First-principles data

- KAg2IrF8 (potassium silver iridium fluoride) (P2/m, No. 10): r²SCAN μ0M 0.13 T, spin polarization at the Fermi level -100 %